YLuSi2O7 [C2]
functional: DFT (r2SCAN)
directionally averaged hole effective mass (harmonic mean): 2.548 m_0

Li2TlGaSe4 [I-42m], +4.5% shear strain between [001] and [110]
functional: DFT (r2SCAN)
directionally averaged hole effective mass (harmonic mean): 0.398 m_0
energy relative to the unstrained structure: 2.922 meV/atom
tangential stress: 0.879 GPa

Mg4S2SeTe [I-42m]
functional: DFT (r2SCAN)
remark: doubtful
directionally averaged hole effective mass (harmonic mean): 1.041 m_0

C₁₄H₁₂N₂O₄ [P-1, no. 2], at 1.5 GPa
functional: r2SCAN+D3(BJ)
remark: doubtful: two programs disagree under rVV10
directionally averaged hole effective mass (harmonic mean): 2.313 m_0

Al5P2Sb3 [Imm2]
functional: TASK
directionally averaged hole effective mass (harmonic mean): 0.294 m_0

C6H5FN2 [P-1], at 4 GPa
functional: GLLB-SC
remark: doubtful
directionally averaged hole effective mass (harmonic mean): 4.412 m_0

C26H26Br2N2Te3 [P-1]
functional: rVV10
remark: doubtful
directionally averaged hole effective mass (harmonic mean): 2.452 m_0

AuS₂Cl [C222₁, no. 20], +1% uniaxial strain along [100], other dimensions held
functional: PBEsol+D3
directionally averaged hole effective mass (harmonic mean): 1.570 m_0

beta-BeO, +3% biaxial strain in the (100) plane
functional: SCAN
directionally averaged hole effective mass (harmonic mean): 1.411 m_0
median photon energy hν for optical transitions: 14.80 eV
energy relative to the unstrained structure: 16.50 meV/atom
average of the two in-plane principal stresses (tension taken as positive): 12.66 GPa

C₂₀H₁₂F₂N₄O₄ [Cc, no. 9]
functional: MVS
remark: doubtful: the cells may differ in a second way, such as a distortion that only some of them made, so their differences needn't come from the stated change
directionally averaged hole effective mass (harmonic mean): 8.551 m_0

Ag3AuCd2O8 [P-1], -3.6% biaxial strain in the (010) plane
functional: DFT-PBEsol
remark: doubtful
directionally averaged hole effective mass (harmonic mean): 2.529 m_0

Cu₂NbVO₆ [R3, no. 146], -4.5% uniaxial strain along [0001]
functional: mBJ
remark: doubtful
directionally averaged hole effective mass (harmonic mean): 3.898 m_0

GaBN₂ [P-4m2, no. 115], +2% uniaxial strain along [110], other dimensions held
functional: hybrid DFT (HSE06)
remark: doubtful: the result may have an error that comes from the set-up or the analysis
directionally averaged hole effective mass (harmonic mean): 0.550 m_0

CdSe [R3m]
functional: DFT-PBEsol
directionally averaged hole effective mass (harmonic mean): 0.144 m_0
modulus of rigidity (Hill average): 15.05 GPa
aggregate Young's modulus Y (VRH): 41.19 GPa
elastic stiffness c11: 74.00 GPa
elastic stiffness c12: 44.62 GPa
observed: CdSe (P63mc): hole mass 0.6 m_e, shear modulus 15 GPa (polycrystal, 298 K), Young's modulus 42 GPa

NaC₉H₇O₇ [P-1, no. 2], -0.5% uniaxial strain along [001]
functional: r2SCAN+D3(BJ)
remark: doubtful
directionally averaged hole effective mass (harmonic mean): 2.460 m_0

Sc₂In₃YN₆ [P3m1, no. 156]
functional: DFT (r2SCAN)
remark: doubtful
directionally averaged hole effective mass (harmonic mean): 0.459 m_0